Simulation summary

When Al2TeSe (R3m) is calculated with r2SCAN+D3(BJ), the enthalpy of formation is -0.59 eV per atom. When MgTiHg6 (P-6m2, hexagonal) is calculated with r2SCAN meta-GGA, the calculated band-gap energy is 0.00 eV. When RuCoAgAl (F-43m, cubic) is calculated with r2SCAN meta-GGA, the cell volume per atom is 14.0 A^3/atom. When Ba3TaHf2O9 (P4/mmm, tetragonal) is calculated with GGA-PBEsol (remark: doubtful: it includes the strain energy of another functional's geometry), the enthalpy of formation is -3.29 eV per atom. When NaTlSb2Se4 (C2/m, monoclinic) (+2% uniaxial strain along [001], other dimensions held) is calculated with GGA-PBEsol (remark: doubtful: the gap is so narrow that the bands may be crossed or inverted), the calculated band-gap energy is 0.11 eV. We ran GGA-PBE on B2 nickel monoaluminide (Pm-3m, cubic) (-3% biaxial strain in the (110) plane, other dimensions held) and found that its mean NN distance is 2.431 Å, its shortest bond length from Al to its first coordination sphere is 2.431 Å and its longest Al bond length in the first coordination shell is 2.481 Å. When ordered GeS0.2Se0.2Te0.6 (Cm, monoclinic) (+3% uniaxial strain along [010], other dimensions held) is calculated with GGA-PBE, the hole effective mass (harmonic mean over directions) is 0.209 mₑ, the total energy per atom referenced to zero strain is 5.720 meV atom⁻¹ and the uniaxial normal stress (compression negative) is 2.476 GPa. When CSi9 (Imm2, orthorhombic) is calculated with GGA-PBEsol, the calculated density is 2.484 g/cm³, the mean NN distance is 2.174 Å, the cell parameter a is 3.666 Å, the lattice parameter b is 18.57 Å, the lattice parameter c is 5.199 Å and the mean C-site bond distance (CN = 4) is 1.999 Å. When Ge2InGaTe5 (P3m1, trigonal) is calculated with r2SCAN meta-GGA, the electronic density of states at the Fermi level N(E_F) is 0.351 states/eV per atom. We ran optB88-vdW on ordered CdS0.5Se0.25Te0.25 (P4mm, tetragonal) and found that its bulk elastic modulus is 44 GPa. When SnCd3Zn2O6 (P3m1) is calculated with MACE-MPA-0 (machine-learned potential), the lowest optical-branch frequency at the BZ center (negative for an imaginary mode) is -32.00 cm^-1. We ran SCAN on ordered Sn0.25Si0.75 (P-4m2, tetragonal) and found that its calculated band-gap energy is 0.40 eV.